crystal & symmetry & case & functional & result \\
\hline
Ni$_2$P$_2$Zr & P$\bar{3}$m1 & - & r2SCAN+rVV10 & average DOS within approximately ±0.2 eV of the Fermi level 0.713 states/eV per atom \\
As$_2$C$_2$TaTi$_3$ & P3m1 & - & rSCAN & average DOS within approximately ±0.2 eV of the Fermi level 0.465 states/eV per atom \\
rock-salt gallium telluride & - & (001) biaxial strain, ε$_∥$ = +2.25%, ε$_⊥$ = 0 & r2SCAN meta-GGA & average DOS within approximately ±0.2 eV of the Fermi level 0.430 states/eV per atom; average Fermi velocity 10.49 10⁵ m/s; strain energy per atom 8.108 meV per atom; average in-plane stress (tensile positive) 2.391 GPa \\
BaCuGa$_2$ & R$\bar{3}$m & - & rev-vdW-DF2 & average DOS within approximately ±0.2 eV of the Fermi level 0.735 states/eV per atom; average Fermi velocity 4.647 10⁵ m/s \\